When the Σ65 (810)[001] symmetric tilt grain boundary in diamond-cubic Si is calculated with r²SCAN (remark: not checked against measurements), the work of separation to the crystal's plain, relaxed faces is 2.61 J/m² and the work of cleaving the perfect crystal on the boundary's planes is 3.34 J/m².

We ran rev-vdW-DF2 on Si2Cl6 adsorbed on Si-terminated Mo5Si3(110) (remark: this method missed its lab check on binding energies) and found that its harmonic free energy of adsorption at 10 Pa (200 °C) is 0.77 eV, its harmonic free energy of adsorption at 10 Pa (300 °C) is 1.03 eV and its harmonic free energy of adsorption at 10 Pa (400 °C) is 1.28 eV.